* zinc-blende ZnSe, H interstitial neighboring Al at the Zn position (H$_\text{i}$–Al$_\text{Zn}$), charge 0, C3v symmetry: r2SCAN length of the Al–H bond at the defect center in a supercell of 64 lattice sites with single-k-point sampling 1.620 angstrom, total magnetic moment (spin contribution) 0 Bohr magnetons